SiH2Cl2 adsorbed on bare α-Al2O3(1-102), coverage 0.82 per nm², intact by r2SCAN+rVV10 → d_min(Cl_ads-Al_surf) 2.31 Å, d_min(Si_ads-O_surf) 1.68 Å, largest change in d(Si–Cl) from the free to the adsorbed molecule 0.337 Å, largest change in d(Si–H) from the free to the adsorbed molecule -0.011 Å